| compound | symmetry | case | functional | result | expt. |
|---|---|---|---|---|---|
| corundum-type Ga2O3 | - | - | PBEsol | isotropic aggregate VS 3.852 km s⁻¹; θD from elastic constants 600.7 K | Ga2O3 (C2/m): Debye temperature 738 K |
| hexagonal WC | P-6m2 | (11-20) biaxial strain, ε = +1.5% | r2SCAN | length of lattice vector a 2.939 Å; c-axis lattice parameter 2.878 Å; crystallographic density Dx 15.28 g/cc; mean nearest-neighbour (NN) spacing 2.213 Å; shortest C–neighbor distance in the first coordination shell 2.213 Å; maximum first-shell bond length around carbon 2.228 Å | unstrained WC (hP2, P-6m2): a = 2.91 Å; unstrained WC (α, hexagonal, P-6m2): density 15.7 g/cm³ (293 K) |
| Cu2HgZrSe2Te2 | Fmm2 | +1% biaxial strain in the (100) plane | LDA | mean atomic volume 25.9 Å³/atom | - |
| CrHf5 | Cmmm | - | PET-OMat-S (machine-learned potential) | mean atomic volume 20.5 Å³/atom | - |